Cs4Cu3Ag (Pmm2), -1% biaxial strain in the (001) plane by r2SCAN -> longest center-to-vertex distance in the Cs coordination polyhedron 4.072 angstrom, strain perpendicular to the (001) plane 1.290 %
2H-CrS₂ (#194) by r2SCAN+D3(BJ) -> theoretical Eg 0.55 eV
AlAsHNa (#186), ε_[11-20] = -1%, uniaxial by r2SCAN (remark: without LO-TO splitting) -> highest phonon wavenumber at q = 0 (without LO–TO splitting) 1675 cm⁻¹
AgI₄K₂Tl (#10) by PBEsol -> transverse sound velocity vt of the polycrystalline aggregate 1.153 km/s, Debye characteristic temperature from elastic data 113.8 K
O₈ScV₂Y (#82), under biaxial strain of -0.75% in the (001) plane by r2SCAN (remark: without LO-TO splitting) -> highest phonon wavenumber at q = 0 (without LO–TO splitting) 848 cm⁻¹
AsGaIn₂N₂ (#156) by PBEsol -> electronic DOS in a window of about ±0.2 eV centered on the Fermi energy 0.240 states/eV per atom, modulus of rigidity (Hill average) 33.12 GPa, Young's modulus (Voigt–Reuss–Hill average) 88.90 GPa, C11 138.4 GPa, C12 60.05 GPa, C13 67.95 GPa
CuRu₄Ti₃ (#166) by PET-MAD-S 1.6 (machine-learned potential) (remark: without LO-TO splitting) -> highest phonon wavenumber at q = 0 (without LO–TO splitting) 279 cm⁻¹
BrClK₂ (#187) by r2SCAN -> static dielectric constant κ 3.9